DFT results

Task: estimate the r2SCAN meta-GGA result for hexagonal YNi2Al3 [P6/mmm].
Answer: shear modulus μ 78 GPa and Young's modulus E 194 GPa